PBE0-D3(BJ)//ωB97X-D3(BJ) run on gaseous BCl2(NH3), name: amminedichloroboron (remark: not checked against measurements; this method's vertical and adiabatic electronic energies are in an impossible order, so at least one is poor) finished: vertical EA = 0.22 eV, adiabatic electron affinity (optimised anion fragmented but still loosely held together) = 0.25 eV